crystal	space group	case	method	remark	result
Pd₃Ta	Pmmn	(001) slab, 9.7 Å film	GGA-PBEsol	-	density of electronic states g(E) within roughly 0.2 eV on either side of the Fermi level 0.594 states/eV per atom
B₂PSb	R3m	-	DFT-LDA	-	calculated E_gap 0.37 eV
Bi₂Sr₅O₂	P4/mmm	-	SevenNet-0 (machine-learned potential)	-	heat of formation -1.73 eV/atom
Bi₄Sn₂In₅	P2/m	-	WC	doubtful: it includes the strain energy of another functional's geometry	heat of formation 0.04 eV/atom
kesterite-type CZGeS	-	Rh dopant on a Ge site, 1 in 4	DFT-LDA	doubtful: it includes the strain energy of another functional's geometry	substitution energy E_sub 1.28 eV
Sc₃PTe	P1̄	neutral O at an interstitial site, 30-atom cell	vdW-DF3-opt2	-	density of electronic states g(E) within roughly 0.4 eV on either side of the Fermi level 0.781 states/eV per atom
V₃Ta₂TiC₃	P3m1	-	PET-MAD-S 1.6 (machine-learned potential)	-	elastic tensor component C44 33.00 GPa; polycrystalline Poisson's ratio ν (Hill average) 0.339
Al₆Ni₃Co₂Ru	I4mm	neutral Al vacancy defect (site 3 of 3), 24-atom cell	GGA-PBEsol	-	density of electronic states g(E) within roughly 0.4 eV on either side of the Fermi level 0.508 states/eV per atom; total spin magnetic moment of the cell 0.000 Bohr magnetons; largest single-site spin moment (m_max) 0.000 Bohr magnetons
PdZr₂Ge₂	P4/mbm	neutral B at an interstitial site, 30-atom cell	HSE12s	-	density of electronic states g(E) within roughly 0.4 eV on either side of the Fermi level 0.304 states/eV per atom
WMoSTe3	Cm	-	GAM	-	calculated largest gap near EF 0.323 eV; calculated highest occupied to lowest unoccupied eigenvalue gap 0.323 eV
Al₃RhIr₂	P4/mmm	neutral Ir vacancy defect, 24-atom cell, from the pure elements	r2SCAN+SOC	-	E_f 1.86 eV
AlLa₆Te₂	P6̄2m	(101̄0) slab, 7.5 Å film	HSE	-	vacuum work function 2.86 eV
Y3ScTe8	C2	-	PET-MAD-S 1.6 (machine-learned potential)	-	heat of formation -1.33 eV/atom
K₂SCl₆	C2/m	-	r²SCAN	-	volume 25.5 Å^3/atom
Al₂Nb₂Hf	P4/mbm	Ge dopant on an Al site, 1 in 12	HISS	-	density of electronic states g(E) within roughly 0.4 eV on either side of the Fermi level 0.412 states/eV per atom
Hf2ZrCoCu2Al3	Amm2	(010) surface, 22.3 Å film	r²SCAN	-	density of electronic states g(E) within roughly 0.2 eV on either side of the Fermi level 0.628 states/eV per atom
CuAg₂NTe₄	P4̄2₁m	-	PET-MAD-S 1.6 (machine-learned potential)	-	volume 25.6 Å^3/atom
rock salt cadmium monoxide	-	-	WC	-	density of electronic states g(E) within roughly 0.4 eV on either side of the Fermi level 0.303 states/eV per atom
SnPdRh₂	I4/mmm	-	GGA-PBEsol	without LO-TO splitting	ω_max(Γ) 225 cm⁻¹
In₄ZnCdO₈	C2/m	neutral In vacancy defect (6-fold site), 28-atom cell	r²SCAN	-	mean outward relaxation of the nearest neighbours around the defect 0.195 Å; largest host-atom relaxation distance 0.319 Å
Sc₃GeTe₂	Fddd	(001) slab, 18.0 Å film	HISS	doubtful: it includes the strain energy of another functional's geometry	surface formation energy 1.44 J/m^2
CoPtGe	P3m1	neutral Co vacancy defect (4-fold site), 36-atom cell	r²SCAN	doubtful: it relaxed to a cell whose proportions differ from the given one's by over 8%	density of electronic states g(E) within roughly 0.4 eV on either side of the Fermi level 0.463 states/eV per atom; spin polarization near EF -28.37 %; total spin magnetic moment of the cell 12.61 Bohr magnetons; largest single-site spin moment (m_max) 1.710 Bohr magnetons
YMg₂Sr	P4/mmm	-	GGA-PBEsol	-	elastic tensor component C13 23.70 GPa; elastic tensor component C33 41.48 GPa; elastic tensor component C44 25.37 GPa; polycrystalline Poisson's ratio ν (Hill average) 0.269
ZnAs₂F₁₂	P1̄	sheet, 1 layer	PET-MAD-S 1.6+D3(BJ) (machine-learned potential)	-	heat of formation -2.34 eV/atom